Computed values

crystal & symmetry & functional & result \\
\hline
MnAlBO5 & P4/nmm, no. 129 & r2SCAN+U & V/N 10.3 Å^3/atom \\
Pt3GeSe5 & P-1, no. 2 & r2SCAN+rVV10 & density ρ 9.46 g/cm³; energy relative to competing phases 79 meV/atom; atomisation energy per atom 4.42 eV per atom; D(E_F) 0.11 per eV per atom \\